{"compound": "a-SiO₂ with a surface OH coverage of 4.1 per nm²", "system": "reaction Ru(C6H6)(chd) → Ru(C6H6)* + chd (Ru(C6H6)(chd) = (benzene)(1,3-cyclohexadiene)ruthenium) at a full inhibitor layer of (dimethylamino)trimethylsilane (bound by SiMe3(NMe2) + H* → SiC3H9* + C2H7N; 2.8 per nm²), less one molecule per cell,, A = 1.45 nm² per cell", "method": "optB88-vdW//r2SCAN+rVV10", "remark": "not checked against measurements; one patch of a glass that a learned potential made; the slab has a lower form", "reaction energy between isolated reactants and isolated products [eV]": 2.83}
{"compound": "polar orthorhombic (Pca21) ZrO2 with Ce on 6.25% of the cation sites", "system": "(001) film at +3% biaxial strain, one quasi-random Zr30Ce2O64 cell", "method": "r2SCAN+rVV10", "average effective coordination number of Ce": 6.6, "average bond distance of Ce to its bonded neighbors [Å]": 2.289, "average effective coordination number of Zr": 6.4, "average bond distance of Zr to its bonded neighbors [Å]": 2.157, "average effective coordination number of O": 3.2, "average bond distance of O to its bonded neighbors [Å]": 2.164}
{"compound": "the gas-phase dissociative electron attachment e⁻ + SiCpMe3 → SiCpMe2 + CH3⁻", "method": "B2GP-PLYP-D3(BJ)//ωB97X-D3(BJ)", "remark": "not checked against measurements", "thermodynamic threshold energy at 0 K [eV]": 3.89}
{"compound": "Si", "space_group": "Fd-3m", "system": "ordered alloy with C on 1 of 8 Si sites, neutral Si7C cell of symmetry P-43m, in tension along [111], other stresses relaxed", "method": "r2SCAN meta-GGA", "transverse strain perpendicular to the loading direction and to [1-10] at 1% tensile strain [%]": -0.2, "transverse strain perpendicular to the loading direction and to [1-10] at 2.5% tensile strain [%]": -0.4, "transverse strain perpendicular to the loading direction and to [1-10] at 5% tensile strain [%]": -0.7, "transverse strain perpendicular to the loading direction and to [1-10] at 7.5% tensile strain [%]": -1.0, "transverse strain perpendicular to the loading direction and to [1-10] at 10% tensile strain [%]": -1.3, "transverse strain perpendicular to the loading direction and to [1-10] at 11.8% tensile strain [%]": -1.4}
{"compound": "a free-standing (111) film of 5 cation layers cut from rhombohedral (R3) HfO2", "system": "indexed on a 5.1 × 5.1 × 5.1 Å cell, at -1.5% biaxial strain, bare, faces named by its polarization as cut", "method": "r2SCAN+rVV10", "remark": "not checked against measurements; the film left that phase as it relaxed, and what it became depends on the search", "eff. coordination no., cation layer 1 from the positive-polarization side": 6.6, "eff. coordination no., cation layer 2 from the positive-polarization side": 7.3, "eff. coordination no., cation layer 3 from the positive-polarization side": 7.1, "eff. coordination no., cation layer 4 from the positive-polarization side": 7.3, "eff. coordination no., cation layer 5 from the positive-polarization side": 6.6}
{"compound": "reaction Al(C2H5)2(Cp)* → Al(C2H5)2* + (Cp)* on Al/Ir-terminated IrAl(110)", "method": "r2SCAN+rVV10//rev-vdW-DF2", "remark": "the same calculation in rev-vdW-DF2 missed its lab check", "barrier height from the adsorbed reactant to the transition state [eV]": 1.04, "saddle-point energy with respect to the gaseous reactant [eV]": -2.85}
{"compound": "hexagonal La2O3", "space_group": "P-3m1", "system": "Al on La's site, charge 0, C3 but nearly C3v symmetry, local vibrational mode: the 3rd highest of 3, mainly a stretch of O-Al", "method": "HSE06 at r2SCAN's lattice", "remark": "its lab check passed, but had no case like this", "harm. freq. [cm⁻¹]": 610}
{"compound": "hydrogenated a-SiC containing 42 atom % H (Si₄₀C₄₄H₆₀ supercell)", "system": "reaction Si-H + HCl → Si-Cl + H2 of one molecule with one Si-H bond, at one 1.49 Å Si–H bond selected for a low transition-state energy, attacked Si coordinated by 1 H and 3 C, leaving H by 1 Si", "method": "rev-vdW-DF2 on r2SCAN+rVV10 geometries", "remark": "barely checked against measurements; the glass is a bond-switching model; probably about 0.2 eV too low, to judge by coupled cluster on molecules", "barrier height ΔE‡ relative to the infinitely separated molecule and glass [eV]": 0.66, "activation energy Ea from the lowest-energy pre-reaction state at the bond [eV]": 0.78}
{"compound": "(2×2)-O/Ru(0001) (0.25 ML, hcp hollow)", "system": "surface Ru atom (bonded to O and 9 Ru, and to I of the adsorbate; 1.1 Å below the adsorbate-free surface's top heavy atom; one of 4 alike) beside reacted SiI4 (split into ISi (on O and Ru) and 3 × I (on Ru)), adsorbate coverage of 0.99 per nm²", "method": "r2SCAN on r2SCAN+rVV10 geometries", "remark": "other products may be lower", "ground-state Bader charge of Ru [e]": 0.25, "Bader atomic charge q(Ru) in the core-hole final state, hole charge counted [e]": -0.06, "CLS_max − CLS_min for Ru 3d5/2 over like atoms (initial state) [eV]": 0.11}
{"compound": "non-crystalline In-Ga oxide of metal composition In:Ga = 3:1", "system": "O atom (bonded to 4 In; 3.40 Å from the defect) at an O vacancy (charge 0; the missing O was bonded to 3 In; nearest metals In at 1.8 Å, In at 2.2 Å, In at 2.3 Å, In at 2.8 Å and Ga at 3.8 Å)", "method": "r2SCAN meta-GGA", "remark": "not checked against measurements; a learned potential made the glass; with the core hole its sign may differ", "initial-state O 1s core-level binding energy shift relative to the O average in the defect-free film [eV]": 0.19, "initial-state O 1s core-level binding energy shift relative to the same atom in the defect-free structure [eV]": 0.08}
{"compound": "gas-phase reaction Si(iPr)(NMe2)3 → SiH(NMe2)3 + propene", "method": "r2SCAN-D4//PBE0-D3(BJ)", "remark": "not checked against measurements", "HTS − H_reactants at 298 K, single step [kJ mol⁻¹]": 334.5}
{"compound": "c-BN", "system": "boron-site vacancy (V_B), charge 0, spin 3/2, about Td symmetry, nucleus: N with 3 B at 1.52 Å, with the most spin, mean of 4 alike", "method": "r2SCAN on HSE06 geometries", "remark": "in a test radical the isotropic part was over 25% off the all-electron value", "¹⁴N isotropic hyperfine coupling constant [MHz]": 21.9, "¹⁴N dipolar HFCC A_dip (A∥ = A_iso + 2A_dip) [MHz]": 10.6}